Calculated properties

| Formula | Case | Method | Remark | Relative energy referenced to the average of the two adjacent charge states (if positive, not stable at any Fermi level) [eV] |
|---|---|---|---|---|
| non-crystalline InGaZnO4 formed by cooling at 270 kelvin per picosecond | O vacancy (charge +1; the missing O was bonded to 2 In, 1 Ga and 1 Zn; nearest metals Ga at 1.9 Å, Zn at 2.0 Å, In at 2.2 Å, In at 2.3 Å and In at 3.7 Å) | HSE06 | not checked against measurements; a learned potential made the glass; it may ionize in a larger cell | 0.89 |